Q: What does rev-vdW-DF2 give for the surface reaction CH3CH2I(ads) → CH2CH2I(ads) + H(ads) on Ru(0001) precovered with 1.9 ethylcyclopentadienyl groups per nm² (1.59 nm² surface supercell) (remark: this method missed its lab check on clean surfaces' barriers; the saddle is mainly another motion than the bond's breaking; a reactant or product has no intact minimum; the clean surface's cell may differ in width; the clean surface's value is doubtful; further bonds break past the saddle)?
A: The transition-state energy relative to that on the clean surface, both referenced to the gas phase is 0.17 eV.

Task: estimate the RPBE//rev-vdW-DF2 result for dissociation of adsorbed H2 into 2 adsorbed H atoms on Mo(321) at a F precoverage of 10.8 nm⁻² (1.11 nm² surface supercell) (remark: it binds differently on the clean surface).
Answer: transition-state energy relative to that on the clean surface, both referenced to the gas phase 0.86 eV